When the copper zinc lead oxide CuZnPb<sub>2</sub>O<sub>6</sub> (R3) is calculated with DFT (PBE), the near-Fermi-level density of states (DOS, window half-width ≈ 0.2 eV) is 0.603 states/eV per atom.